First-principles data

PuSbTe (P4/nmm), (100) surface plane, film thickness 8.5 Å by PBEsol → γ_surf 0.89 J/m^2